Calculated properties

With HISS, we obtain for C_i near SiO₂/4H-SiC on the polar (0001) and (0001̄) faces (model 3) (1.5 Å into the 4H-SiC from interface 1, the Si face, (0001), of 4H-SiC against SiO2, bonded to 2 C + 1 Si at charge +2, bonded to 1 C + 3 Si at charge -2) (remark: one site in one model; shallow levels aren't counted; the defect moves or rebonds away from this site; its depth differs with its charge) a thermodynamically stable charge state with E_F at the 4H-SiC valence band maximum of 2 e and a stable defect charge in the n-type limit (E_F = E_CBM) of 4H-SiC of -2 e.